## ordered Cu₂Cd₀.₈₇₅Zn₀.₁₂₅O₄ (I4̄)
r2SCAN+U results
theoretical density: 6.71 g/cm3
decomposition energy ΔEd (compound minus competing phases): 17 meV atom⁻¹

## YInTe₃ (Cmc2₁)
r2SCAN+rVV10 results
net magnetic moment μ: 0.00 μB/atom